crystal	case	functional	remark	mean ICOHP of the intact back bonds to Si before the modification (surface Si bonded to 1 S of the added atoms) [eV]	mean ICOHP of the intact back bonds to Si after the modification (surface Si bonded to 1 S of the added atoms) [eV]
bare buckled-dimer Si(100), p(2×2) cell, following sulfur adsorption to 0.8 × 10¹⁴ cm⁻²	1.18 nm² supercell	r²SCAN+rVV10	from a provisional projection	-5.59	-5.18